{"compound": "titanium niobium aluminum carbide Ti3Nb3Al2C4", "space_group": "P3m1", "method": "PBEsol", "lowest q = 0 optical phonon frequency ν_opt (minus sign if imaginary) [cm^-1]": 74.77, "ρph(300 K) in the ab plane [μΩ·cm]": 27.61, "c-axis electron-phonon resistivity at room temperature [μΩ·cm]": 116.1, "λ": 0.284, "electronic mean free path ℓ at room temperature [nm]": 7.051}
{"compound": "Ba2Cr2OSe2F2", "space_group": "I4/mmm", "method": "PBEsol", "remark": "not the ground state; without LO-TO splitting", "top zone-centre optical mode [cm^-1]": 397}
{"compound": "scandium titanium indium oxide Sc2TiInO", "space_group": "P4/mmm", "system": "on the lattice of Sc2TiAlO", "method": "PBEsol", "density of states N(E) averaged over approximately EF ± 0.2 eV [states/eV per atom]": 0.756, "spin polarization around the Fermi energy [%]": -2.77, "largest atomic spin magnetic moment [Bohr magnetons]": 0.081}
{"compound": "TaTiMo2Si4", "space_group": "Pm", "method": "PBEsol", "Debye temperature ΘD from the average sound velocity [K]": 513.6}
{"compound": "zinc cadmium selenide ZnCdSe2", "space_group": "Pmc2_1", "method": "PET-OMat-S (machine-learned potential)", "lowest q = 0 optical phonon frequency ν_opt (minus sign if imaginary) [cm^-1]": 37.30}
{"compound": "titanium lithium arsenide Ti6LiAs2", "space_group": "P-62m", "method": "r2SCAN", "crystal density [g/cm³]": 5.183, "mean distance to the closest neighbouring atom [Å]": 2.568, "unit-cell parameter a [Å]": 6.920, "unit cell dimension c [Å]": 3.430, "mean distance d_avg of the 6 nearest atoms from the Li site [Å]": 2.428}
{"compound": "tantalum molybdenum nitride TaMo2N3", "space_group": "Amm2", "method": "PET-OMAD-S (machine-learned potential)", "Voigt–Reuss–Hill shear modulus [GPa]": 156.4, "Hill Young's modulus EH [GPa]": 404.8, "VRH Poisson's ratio": 0.294, "aggregate compressional wave velocity VP [km/s]": 6.885, "polycrystalline shear wave velocity [km/s]": 3.718, "Debye temperature ΘD from the average sound velocity [K]": 570.7}
{"compound": "Al4TeS3", "space_group": "Cm", "method": "r2SCAN+D3(BJ)", "mean atomic volume [Å^3/atom]": 24}
{"compound": "tantalum molybdenum tungsten carbide Ta2MoWC2", "space_group": "P3m1", "method": "MACE-MPA-0 (machine-learned potential)", "remark": "without LO-TO splitting", "top zone-centre optical mode [cm^-1]": 528}
{"compound": "Al3B3P4As2", "space_group": "P3m1", "method": "r2SCAN", "theoretical Eg (direct) [eV]": 0.994}
{"compound": "Mg3PCl3", "space_group": "Pm", "method": "PBEsol", "remark": "without LO-TO splitting", "top zone-centre optical mode [cm^-1]": 435}
{"compound": "SrTiF5", "space_group": "C2/c", "system": "at 3 GPa", "method": "PBEsol", "remark": "without LO-TO splitting", "top zone-centre optical mode [cm^-1]": 584}